DFT results

1. SnGe2Si13 (P-42m): r²SCAN calculated minimum vertical band gap 0.503 eV
2. α-Ti$_3$AlC$_2$, (11$\bar{2}$0) in-plane biaxial strain of -3%: HSE06 mean density of states in a window of roughly ±0.4 eV centred on E$_F$ 0.216 states/eV per atom, energy relative to the unstrained structure 30.63 meV per atom, average in-plane normal stress (+ tensile, − compressive) -13.68 GPa
3. Mg$_2$SiGe$_2$ (R3m): LDA mean density of states in a window of roughly ±0.2 eV centred on E$_F$ 0.354 states/eV per atom
4. Ag$_2$GeS$_2$Te (Imm2): HSE06 calculated electronic band gap 1.0 eV
5. Ag$_2$Ni (P$\bar{3}$m1): PET-OMat-S (machine-learned potential) E$_{form}$ 0.2 eV/atom
6. Hf$_2$InTe$_4$ (P2/m), +3% uniaxial deformation along [010]: PBEsol mean density of states in a window of roughly ±0.2 eV centred on E$_F$ 0.413 states/eV per atom, energy relative to the unstrained structure 4.392 meV per atom, tension-positive uniaxial stress 1.525 GPa
7. Nb$_5$Ni$_2$ (I4/mmm): PBEsol min. optical phonon freq. at Γ (imag. as negative) 71.27 cm⁻¹
8. Pt$_2$SnSi$_2$ (P6$_3$/mmc): LDA E$_{form}$ -0.6 eV/atom
9. Pd$_6$Cu$_2$B (Fm$\bar{3}$m), +3% (001) biaxial strain, out-of-plane dimension fixed: r2SCAN+rVV10 mean density of states in a window of roughly ±0.2 eV centred on E$_F$ 0.476 states/eV per atom
10. Zn2HgSSe2 (Cmc21): PBEsol E$_{form}$ -0.5 eV/atom
11. ordered Zr$_2$FePtSb$_{0.5}$As$_{1.5}$ (C2): r²SCAN m$_e$* 0.50 m_e
12. V$_3$GeN (Cmcm): WC mean density of states in a window of roughly ±0.2 eV centred on E$_F$ 0.766 states/eV per atom
13. Au$_2$GaSb$_2$ (Cmc2$_1$): r²SCAN Debye temperature from elastic wave velocities 171.1 K
14. TiMoCu4Ag2 (P-4m2): SevenNet-0 (machine-learned potential) Hill shear modulus 36.73 GPa, E$_{Hill}$ 100.1 GPa, single-crystal elastic constant C11 157.9 GPa, single-crystal elastic constant C12 110.5 GPa, single-crystal elastic constant C13 95.28 GPa, single-crystal elastic constant C33 176.1 GPa
15. ordered CuGaSe$_{0.5}$Te$_{1.5}$ (Cm): PET-MAD-S 1.6 (machine-learned potential) bulk modulus B 53 GPa
16. NbWMoS$_6$ (P3m1), +1.5% uniaxial deformation along [11$\bar{2}$0]: r2SCAN+D3(BJ) average volume per atom 18 Å3/atom
17. CsSrH3 (Pm-3m), on the lattice of CsCaH3: HSE06+D3(BJ) calculated electronic band gap 3.6 eV
18. Mo$_2$Ni$_7$ (C2/m): LAK mean density of states in a window of roughly ±0.2 eV centred on E$_F$ 0.852 states/eV per atom
19. ordered Ga$_{0.5}$Al$_{0.5}$P$_{0.5}$As$_{0.5}$ (P3m1), (0001) in-plane biaxial strain of +3%: BEEF-vdW m$_e$* 0.07 m_e
20. Cd$_3$STe$_2$ (Imm2): SevenNet-l3i5 (machine-learned potential) average volume per atom 33 Å3/atom
21. YSc$_4$GaN$_6$ (P3m1), in the YSc$_4$InN$_6$ lattice: evGW0@r2SCAN calculated electronic band gap 1.3 eV
22. RuNi$_5$Cu$_4$ (P4/mmm): PBEsol E$_{form}$ 0.1 eV/atom
23. lanthanum chromium oxide LaCrO3 (Imma): ωB97X calculated minimum vertical band gap 9.764 eV, largest single-site spin moment (m$_{max}$) 2.786 Bohr magnetons [experiment: LaCrO3 (Pnma): band gap = 3.21 eV (powder), ordered moment = 2.45 μB (for Cr, 4.2 K)]
24. RuNiCu (Imm2), at a pressure of 10 GPa: WC mean density of states in a window of roughly ±0.2 eV centred on E$_F$ 1.437 states/eV per atom, average electron speed at the Fermi level 2.128 10⁵ m/s
25. RaIrPtO$_6$ (P$\bar{3}$1c): GAM magnetization M 0.3 μB per atom
26. Hg$_7$Al (Fm$\bar{3}$m): PBEsol+D3(BJ)-ATM bulk modulus B 61 GPa
27. Co$_3$Pt$_4$Cu$_5$ (P3m1): r²SCAN mean density of states in a window of roughly ±0.4 eV centred on E$_F$ 0.648 states/eV per atom, spin polarization near E$_F$ -30.33 %, largest single-site spin moment (m$_{max}$) 2.099 Bohr magnetons
28. ordered TaSnS$_{3.5}$Se$_{0.5}$ (P3m1): TM mean density of states in a window of roughly ±0.4 eV centred on E$_F$ 0.311 states/eV per atom
29. ordered InP$_{0.5}$Sb$_{0.5}$ (P$\bar{4}$m2): MACE-MPA-0 (machine-learned potential) average volume per atom 25 Å3/atom
30. CeIrAl$_4$Ga$_2$ (P4/mmm), strained +2.25% in shear between [110] and [001]: HSE06 calculated electronic band gap 0.0 eV
31. Mg5SSe4 (Immm): HSE06 calculated minimum vertical band gap 2.700 eV, hole effective mass m$_h$* harmonically averaged over directions 0.557 m_e
32. Co$_2$VSi$_2$ (I4/mmm), in the Co$_2$ZrSi$_2$ lattice: LDA mean density of states in a window of roughly ±0.2 eV centred on E$_F$ 1.003 states/eV per atom, largest single-site spin moment (m$_{max}$) 0.036 Bohr magnetons